Simulation summary

According to r2SCAN, LaRu2Zn2B [P4/mmm] has an absolute value of the nuclear quadrupole coupling constant of ruthenium of 142 MHz, a highest ν_NQR(Ru) of 40.7 MHz, a Zn-site V_zz of -2.49 ×10²¹ V/m², a quadrupole asymmetry parameter for zinc of 0.00, an absolute value of the nuclear quadrupole coupling constant of zinc of 7.35 MHz and a highest ν_NQR(Zn) of 2.21 MHz.